## aqueous-phase [PtCl(OH)(H2O)2], square planar, singlet
B3LYP-D4/C-PCM with no outer waters results
bond length r(O-H) at the H bearing the most positive charge: 0.974 Å
zero-point vibrational energy: 170.8 kJ mol⁻¹
coordination number of the Pt center: 4

## aqueous [Cr(H2PO4)(H2O)5]²⁺ ion, octahedral, quartet, ligand bound by 1 phosphoryl O, protonated at phosphoryl O ×2; ligand, in any protonation state: phosphate
B3LYP-D4/C-PCM with no outer waters results
bond length r(O-H) at the H bearing the most positive charge: 0.974 Å
zero-point vibrational energy: 439.2 kJ mol⁻¹
coordination number of the Cr center: 6

## aqueous [Ga(HCO3)(OH)(H2O)4]⁺, octahedral, singlet, ligand bound by 1 O, protonated at O; ligand, in any protonation state: carbonate
B3LYP-D4/C-PCM with no outer waters results
bond length r(O-H) at the H bearing the most positive charge: 0.973 Å
zero-point vibrational energy: 373.4 kJ mol⁻¹
coordination number of the Ga center: 6

## [RuF4(H2O)2]²⁻(aq), octahedral, singlet
B3LYP-D4/C-PCM with no outer waters results
bond length r(O-H) at the H bearing the most positive charge: 0.971 Å
zero-point vibrational energy: 146.5 kJ mol⁻¹
coordination number of the Ru center: 6